DFT results

r2SCAN gives a Cl-for-N substitution in c-BN a local moment on the Cl atom (charge -1, in its PAW sphere) of 0.02 μB.